According to PBE, a (101̄0)-oriented MgZn2-type KAu₂ surface (10.0-Å-thick slab) (remark: doubtful) has a DOS within ~0.2 eV of E_F of 0.263 states/eV per atom.

According to PBE, the (100) surface of SnSi2Ge3 (I-4m2) (6.1 Å film, hydrogen-capped) has a valence band maximum below the vacuum level of 4.52 eV.

At the PBEsol level, Hf₄Zr₂Ni₃Pt₃Ge₆ (Pmm2) shows an average distance from Hf to its 4 nearest neighbors of 2.594 Å.

According to MACE-MPA-0 (machine-learned potential), LaSbO4 (Pbcn) has a V/N of 15.4 Å³ per atom.

At the PBEsol level, AlInP2 (P-4m2) shows a bulk modulus B of 77 GPa.

According to WC, a (100)-oriented γ-phosphorus(V) nitride surface (Imm2) (6.5-Å-thick slab) has a workfunction of 6.54 eV.

At the r2SCAN level, a neutral V_C center in PbGeCSi (R3m) (28 atoms per supercell) shows a DOS within ~0.4 eV of E_F of 0.199 states/eV per atom.

At the r²SCAN+D4 level, a (010)-oriented beta-disilver telluride surface (P2₁/c) (9.1-Å-thick slab) shows an EA of 4.09 eV.

According to vdW-DF2, Cu substituting for Pb in PbSnSSe (R3m) (1 in 7) (remark: doubtful: it includes the strain energy of another functional's geometry) has a substitution energy E_sub of 1.88 eV.

According to r2SCAN, Pt₃NiSi₄ (Cm) has a ΔE_f of -0.64 eV atom⁻¹.

At the LDA level, a (0001)-oriented InGaO₃ surface (R3̄) (18.8-Å-thick slab) shows a valence band maximum below the vacuum level of 6.66 eV.

At the PET-OMat-S+D3(BJ) (machine-learned potential) level, a 2D form of ordered MoS₁.₅Se₀.₅ (Cm) (N = 4 layers) shows a cleavage energy E_cl of 0.55 J m⁻².

According to r2SCAN, a neutral Na_Cu center in Na₂Cu₂TeO₆ (C2/m) (33 atoms per supercell) has a total spin moment per cell of 0.000 μB and a largest atomic spin magnetic moment of 0.648 μB.

At the r2SCAN level, Ba2ZrTiO6 (P4/mmm) shows a V/N of 13.8 Å³ per atom.

At the LDA level, chromium orthoniobate (I4̄m2) (remark: doubtful: it includes the strain energy of another functional's geometry) shows a ΔE_f of -2.60 eV atom⁻¹.

At the PBE level, a sheet of TaPtS4 shows a highest zone-center phonon frequency of the computed cell of 339.3 cm-1.

According to SevenNet-0 (machine-learned potential), a (0001)-oriented KMo₃Te₃ surface (P6₃/m) (6.8-Å-thick slab) has a surface formation energy of 0.56 J m⁻².

At the LDA level, ordered Si₂.₅Ge₀.₅N₄ (I4̄) shows a formation energy referenced to the I4̄3d phases of Si₃N₄ and Ge₃N₄ of 1.855 meV per atom.

Experiment gives ZrO2 (monoclinic, P21/c) a mean surface energy of 2.9 J/m² (surface enthalpy, hydrated surface, averaged over facets, calorimetry on nanoparticles). At the PBEsol level, a (001)-oriented rutile-type zirconium(IV) oxide surface (P4₂/mnm) (6.5-Å-thick slab) shows a surface formation energy of 1.52 J m⁻².

At the PBEsol level, a (100)-oriented Ni₄As₃Bi surface (Imm2) (5.5-Å-thick slab) shows a surface formation energy of 1.06 J m⁻².

According to PBE, a neutral V_B center in CsBe₂BO₃F₂ (R32) (36-atom supercell, elemental reference states) has an E_f of 11.39 eV.

According to PBEsol, Te substituting for Sb (next to 2 Al and 2 In) in In2GaAlSb4 (Pmm2) (1 in 16) has a cell length a of 4.481 Å, a unit cell dimension b of 8.997 Å, a c lattice constant of 6.362 Å, an average distance from the impurity site to the 4 nearest atoms of 2.850 Å and a per-atom volume change ΔV/V_0 of 1.369 %.

According to PBE, a (101̄0)-oriented hexagonal close-packed lutecium surface (15.2-Å-thick slab) has a nearest-neighbor distance averaged over all atoms of 3.363 Å, a film thickness (nucleus to nucleus) of 12.99 Å and a minimum atomic pair distance r_min of 3.308 Å.

At the PBE level, TiTaRu₂ (Fm3̄m) (remark: doubtful) shows a DOS within ~0.2 eV of E_F of 0.824 states/eV per atom.

At the r²SCAN+SOC level, the (110) surface of SrCu2Sb2 (P4/nmm) (9.0 Å film) shows a workfunction of 4.07 eV.

According to PBEsol, the (010) surface of LaAu (Cmcm) (17.0 Å film) has a DOS within ~0.2 eV of E_F of 0.926 states/eV per atom.

At the PBE level, a (100)-oriented FeNiB₂ surface (Pmn2₁) (6.1-Å-thick slab) (remark: doubtful) shows a workfunction of 5.07 eV.

According to PBEsol, the (11-20) surface of ZnGeN2 (R3m) (6.4 Å film) has a surface formation energy of 1.35 J m⁻².

According to PBE, a (112̄0)-oriented HgZnSSe surface (P3m1) (8.0-Å-thick slab) has an EA of 4.26 eV.

At the PBEsol level, a neutral C vacancy (site 4 of 5) in SnSi4C5 (R3m) (40-atom cell) (remark: doubtful: the moment doesn't fit the electron count, so bands are partly filled on this k-mesh) shows a computed widest band gap in the vicinity of the Fermi level of 0.576 eV and a computed energy gap between occupied and unoccupied states of 0.000 eV.

According to optB88-vdW, K4BiSbO5 (Amm2) (remark: doubtful: so small a gap may close between the k-points) has a computed electronic band gap of 0.02 eV.

According to LDA, a 2D form of Ga₈Te₃SeS₄ (remark: doubtful: it includes the strain energy of another functional's geometry) has a mixing energy relative to isostructural Ga₂SeS and Ga₂TeS sheets of 3.413 meV per atom.